Compound, Space group, System, Method, Remark, Highest-frequency Γ mode without LO–TO splitting [1/cm]
Ti2GaN, "R-3m, No. 166", +2.25% shear deformation between [1-100] and [0001], HSE06, without LO-TO splitting, 620
HgPbS2, "P-4m2, No. 115", pressure: 1 GPa, PBEsol, without LO-TO splitting, 259
H4GeNCl3, R3, at 0.5 GPa, LDA, without LO-TO splitting, 3240
Ti2Ir, "I4/mcm, No. 140", -, AM05, without LO-TO splitting, 275
Cs3RbAu2AsP, Pm, -, r2SCAN, without LO-TO splitting, 289
Mg7Sn, "Fm-3m, No. 225", -, PET-MAD-S 1.6 (machine-learned potential), without LO-TO splitting, 257
Sc2CoIn, "P4/mmm, No. 123", -1.5% biaxial strain parallel to (100), HSE06, without LO-TO splitting, 267
Sc2VMoGa2, P-4m2, -, PET-OMat-S (machine-learned potential), without LO-TO splitting, 256
Ba2In3Sn, "Cm, No. 8", -, PET-OMAD-S (machine-learned potential), doubtful: it relaxed to a cell whose proportions differ from the given one's by over 8%; without LO-TO splitting, 136
Sc2HfAu, "P4/mmm, No. 123", -, MACE-MPA-0 (machine-learned potential), without LO-TO splitting, 186
BeCaSSe, "P3m1, No. 156", -, PBEsol, without LO-TO splitting, 512
RhPdZnAl, "P4mm, No. 99", pressure: 12 GPa, r2SCAN, without LO-TO splitting, 365